4H-SiC in P63mc, Be on Si's site next to Cl on C's site, 4H polytype, charge +1, on the C site with 4 Si at 1.89 Å and the Si site with 4 C at 1.89 to 1.90 Å / r2SCAN (remark: such values missed their lab check) / average change in silicon 2p binding energy from its perfect-crystal value for 2 atoms 3.5 Å from the defect center (initial-state approximation) -0.01 eV / average change in silicon 2p binding energy from its perfect-crystal value for 2 atoms 3.7 Å from the defect center (initial-state approximation) -0.01 eV / average change in carbon 1s binding energy from its perfect-crystal value for 3 atoms 4.1 Å from the defect center (initial-state approximation) 0.74 eV